DFT results

compound, symmetry, functional, result
Sc4Co, P-1, r2SCAN+rVV10, volume 20.7 Å³/atom
MgZrIrAl, F-43m, r²SCAN, calculated band gap 1.16 eV
Cr2PdNi3P3, Amm2, SevenNet-l3i5 (machine-learned potential), energy of formation -0.54 eV/atom
HgTlInSnBr4, Cm, HSE06, calculated band gap 2.02 eV